DFT results

When ordered Sn$_{0.125}$Si$_{0.875}$C [F$\bar{4}$3m] is calculated with RPBE, the conduction-band effective mass is 0.37 m₀.
When ordered Hf$_{0.5}$Zr$_{0.5}$Au$_2$(100) surface [C2/m] (4.4 Å film) is calculated with PBE, the work function Φ is 4.5 eV.
We ran HSE06@PBE on ordered Ge$_{2.5}$Si$_{0.5}$N$_4$ [I$\bar{4}$] and found that its theoretical width of the largest electronic gap close to E$_F$ is 3.727 eV and its theoretical HOMO-LUMO gap is 3.727 eV.
When a neutral As vacancy in NaCuAs [P63/mmc] (24-atom cell) is calculated with r2SCAN (remark: doubtful), the density of states N(E) averaged over approximately E$_F$ ± 0.4 eV is 0.489 states/eV per atom.
When the (110) surface of TiSiO$_4$ (titanium orthosilicate) [I4$_1$md] (8.8 Å film) is calculated with PBE, the theoretical minimum direct energy gap is 2.317 eV.
We ran SevenNet-0 (machine-learned potential) on ordered Al$_{0.75}$In$_{0.25}$ [Pm$\bar{3}$m] and found that its formation enthalpy is 0.2 eV/atom.
We ran r2SCAN on a neutral vacancy on the niobium sublattice (site 1 of 2) in ordered Ta$_{0.25}$Nb$_{0.75}$N [Imm2] (32-atom cell, from the pure elements) and found that its formation energy is 2.4 eV.
We ran SevenNet-0 (machine-learned potential) on a neutral fluorine self-interstitial in inverse perovskite lithium barium fluoride (40-atom cell, from the pure elements) and found that its formation energy is 0.5 eV.
When TiSi (titanium monosilicide) [Cmmm] is calculated with PET-MAD-S 1.6 (machine-learned potential), the V/N is 15 Å³ per atom.
We ran PBEsol on a vanadium-on-titanium substitution in ordered Zr$_{0.5}$Ti$_{0.5}$N [R$\bar{3}$m] (1 in 7) and found that its a-axis length is 3.104 angstrom, its c-axis lattice parameter is 15.12 angstrom, its mean dopant-site bond length (CN = 6) is 2.147 angstrom and its ΔV$_{atom}$/V$_{atom}$ is -0.567 %.
We ran PBE+D3(BJ) on a niobium-on-silicon substitution in ZnAl$_2$SiO$_6$ [P$\bar{3}$m1] (1 in 4) (remark: doubtful) and found that its ΔE$_{sub}$ is 0.1 eV.
We ran PBEsol on L12 MnNi$_3$(111) surface (6.2 Å film) and found that its work function Φ is 4.7 eV.
We ran PBEsol on In$_2$Ga$_2$AlAs$_5$(11$\bar{2}$0) surface [R3m] (8.3 Å film) and found that its IP is 5.0 eV.
When a sheet of HfZrTaSe6 is calculated with PBEsol, the work function Φ is 5.0 eV.
When InBPAs(11$\bar{2}$0) surface [P3m1] (3.7 Å film) is calculated with vdW-DF-C09 (remark: doubtful: it includes the strain energy of another functional's geometry), the surface energy per unit area is 0.5 J m⁻².
When MgCd$_2$SeTe$_2$(010) surface [Cm] (6.7 Å film) is calculated with PBEsol, the IP is 5.6 eV.
We ran PBE on a neutral nickel antisite on the gold site in NiAu [R$\bar{3}$m] (32-atom cell) and found that its mean outward NN displacement Δr around the defect is -0.080 angstrom and its maximum change in position of a host atom is 0.127 angstrom.
When ZrSiN$_2$F$_2$ [Fdd2] is calculated with PBEsol, the conduction-band effective mass is 0.81 m₀.
We ran MACE-MPA-0 (machine-learned potential) on BaZrO$_2$ [R3m] (remark: without LO-TO splitting) and found that its highest-frequency Γ mode without LO–TO splitting is 499 cm-1.
We ran PBE on the (100) surface of MgAl2 [Cmcm] (6.2 Å film) and found that its avg. NN distance r$_{NN}$ is 2.878 angstrom, its separation of the film's two opposite outermost atomic planes is 4.397 angstrom and its separation of the closest pair of atoms is 2.815 angstrom.
We ran PET-OMAD-S (machine-learned potential) on WTaC$_2$ [P$\bar{6}$] and found that its formation enthalpy is 0.0 eV/atom.
When Si$_2$GeO$_6$ [C2] is calculated with rigid-ion Morse (force field), the V/N is 14 Å³ per atom.
When TiNbO$_4$(100) surface [Cmmm] (6.6 Å film) is calculated with r2SCAN (remark: doubtful: it includes the strain energy of another functional's geometry), the surface energy per unit area is 0.6 J m⁻².
We ran r2SCAN on a strontium-on-barium substitution in BaFe$_2$PAs [I4mm] (1 in 5) and found that its density of states N(E) averaged over approximately E$_F$ ± 0.4 eV is 0.637 states/eV per atom.